DFT results

Within LDA, Mg2AlSi (Amm2, no. 38) is found to have a formation energy of -0.02 eV per atom.
MgCd3S2Se2 (R-3m, no. 166) was studied in LDA (remark: doubtful: it includes the strain energy of another functional's geometry), where its formation energy equals -0.74 eV per atom.